Compound; Space group; System; Method; Remark; Result
ordered BaS0.2Se0.8; Immm; P on the Se site (site 2 of 2), site fraction 1/20; optB88-vdW; -; "net spin moment of the cell 1 μB; largest spin moment on one atom 0.638 μB"
A15 IrMo3; -; Ti on the Mo site, site fraction 1/24; DFT (PBEsol); -; density of states within about 0.4 eV of the Fermi level 1.056 states/eV per atom
InScSe2; R-3m; (11-20) surface plane, d_slab = 5.8 Å; DFT (PBEsol); -; ionization energy 4.23 eV
Ca4N2ClI; R-3m; C substituting for N, 1 in 8; r2SCAN meta-GGA; -; substitution energy 3.94 eV
BiGaSr; Pnma; -; rev-vdW-DF2; -; density of states within about 0.4 eV of the Fermi level 0.205 states/eV per atom
NiBi4; P4/nbm; -; r2SCAN meta-GGA; doubtful; volume 29.2 Å³/atom
Ti4MgO8; F-43m; (001) surface plane, d_slab = 12.6 Å; HISS; -; density of states within about 0.2 eV of the Fermi level 0.082 states/eV per atom
In4AlP3Sb2; I-4m2; Ga substituting for In (next to 4 P), 1 in 12; HSE06 hybrid DFT; -; "calculated widest gap near the Fermi level 0.918 eV; calculated gap between filled and empty levels 0.918 eV"
VNb2TaN4; P3m1; neutral vanadium vacancy defect, 32-atom simulation cell; r2SCAN meta-GGA; -; "density of states within about 0.4 eV of the Fermi level 0.282 states/eV per atom; spin polarisation near the Fermi level 36.13 %; net spin moment of the cell 1.612 μB; largest spin moment on one atom 0.592 μB"
PtSnS4; P-3m1; neutral native Sn interstitial, 36-atom cell, chemical potentials of the pure elements; HSE06+D3(BJ); doubtful: it includes the strain energy of another functional's geometry; defect formation energy 1.13 eV
GaBaBO3F2; P63/m; Zn on the Ga site, site fraction 1/6; r2SCAN+D3(BJ); -; "net spin moment of the cell 1 μB; largest spin moment on one atom 0.125 μB"
ordered Cd0.5Hg0.5Te; Pm; neutral Hg vacancy defect (site 2 of 3), 24-atom cell, chemical potentials of the pure elements; LAK; doubtful: it includes the strain energy of another functional's geometry; defect formation energy 1.10 eV
Z phase (CrTaN); -; -; DFT (PBEsol); without LO-TO splitting; top optical phonon 591 cm-1
Sn2Ge3C; P3m1; (11-20) surface plane, d_slab = 5.9 Å; DFT (PBEsol); -; surface energy 0.56 J/m2
Sc2TiVO6; R3; -; PET-OMat-S+D3(BJ) (machine-learned potential); not the ground state; "shear modulus (Hill average) 78.44 GPa; Young's modulus (Hill average) 204.6 GPa; elastic constant C11 292.9 GPa; elastic constant C12 154.2 GPa; elastic constant C13 112.2 GPa; elastic constant C33 242.8 GPa"
TiNi2Cu; P4/mmm; neutral Ti-on-Ni antisite, 32-atom cell, from the pure elements; PET-OMat-S (machine-learned potential); -; defect formation energy 1.19 eV